First-principles data

1. tetragonal La₅NS₄ (100) (I4/mmm), d_slab = 8.1 Å: DFT (PBEsol) surface formation energy 0.98 J/m²
2. orthorhombic CaO₂ (100) (Pna2₁), d_slab = 14.0 Å: hybrid DFT (HSE06) surface formation energy 1.21 J/m²
3. Ca2B2SiO7 (P-421m), (100) surface, 3.5 Å film: r2SCAN+D4 surface formation energy 1.15 J/m²
4. MgCdHg3Te5 (Imm2), (010) surface, 4.6 Å film: AM05 (remark: doubtful: it includes the strain energy of another functional's geometry) surface formation energy 0.21 J/m²
5. Nb5TiC6 (C2/m), (010) surface, 9.4 Å film: DFT (r2SCAN) surface formation energy 3.31 J/m²
6. SrCuCo2F8 (Cmmm), (100) surface, 10.2 Å film: MACE-MPA-0 (machine-learned potential) surface formation energy 0.36 J/m²
7. SrCoTeO5 (C2/c), (010) surface, 9.4 Å film: hybrid DFT (HSE06) surface formation energy 1.69 J/m²
8. orthorhombic NiAu₆Cu₅ (001) (Immm), d_slab = 6.0 Å: DFT (r2SCAN) surface formation energy 1.31 J/m²
9. orthorhombic MgCd₂SSe₂ (010) (Cmc2₁), d_slab = 3.6 Å: DFT (r2SCAN) surface formation energy 0.35 J/m²
10. EuAgSeF (P4/nmm), (101) surface, 11.1 Å film: SevenNet-l3i5 (machine-learned potential) surface formation energy 0.49 J/m²
11. tetragonal ordered Cd₀.₂₅Hg₀.₅Zn₀.₂₅S (100) (I-42m), d_slab = 14.3 Å: mBEEF (remark: doubtful: it includes the strain energy of another functional's geometry) surface formation energy 0.61 J/m²
12. tetragonal K₃InBr₄ (100) (I4/mmm), d_slab = 13.1 Å: MACE-MPA-0 (machine-learned potential) surface formation energy 0.08 J/m²
13. MnPt2Sn4 (R-3m), (10-11) surface, 11.1 Å film: DFT (r2SCAN) surface formation energy 0.81 J/m²
14. BaNi3Ga2 (P-1), (001) surface, 13.9 Å film: hybrid DFT (HSE06) (remark: doubtful: it includes the strain energy of another functional's geometry) surface formation energy 0.74 J/m²
15. orthorhombic ScNiGa₂ (001) (Cmcm), d_slab = 9.6 Å: SevenNet-l3i5 (machine-learned potential) surface formation energy 1.22 J/m²
16. tetragonal Mg₂LaPt₂ (100) (I4/mmm), d_slab = 6.1 Å: r2SCAN+SOC (remark: doubtful: it includes the strain energy of another functional's geometry) surface formation energy 1.16 J/m²
17. tetragonal Ba₅Zn₄Ga (110) (P4/mmm), d_slab = 11.3 Å: DFT (LDA) (remark: doubtful: it includes the strain energy of another functional's geometry) surface formation energy 0.72 J/m²
18. HfRhCoGa (F-43m), (110) surface, 8.6 Å film: DFT (r2SCAN) (remark: doubtful: it includes the strain energy of another functional's geometry) surface formation energy 2.04 J/m²
19. tetragonal W₅RuIr₄ (110) (P4/mmm), d_slab = 7.8 Å: DFT (PBEsol) surface formation energy 3.79 J/m²
20. tetragonal CrPd₄ (110) (I4/m), d_slab = 4.3 Å: MACE-MPA-0 (machine-learned potential) (remark: not the ground state) surface formation energy 1.67 J/m²
21. monoclinic Bi₃AsS₃ (010) (P2₁/m), d_slab = 4.1 Å: r2SCAN+D3(BJ) surface formation energy 0.34 J/m²
22. tetragonal Zr₄VCN₄ (110) (I4mm), d_slab = 4.5 Å: DFT (PBEsol) surface formation energy 1.52 J/m²
23. tetragonal ScZrInGa (110) (P4mm), d_slab = 4.3 Å: PET-MAD-S 1.6 (machine-learned potential) surface formation energy 1.30 J/m²
24. rhombohedral Nb₃V₃Pt₂ (10-10) (R32), d_slab = 10.1 Å: hybrid DFT (HSE06) (remark: doubtful: it includes the strain energy of another functional's geometry) surface formation energy 2.80 J/m²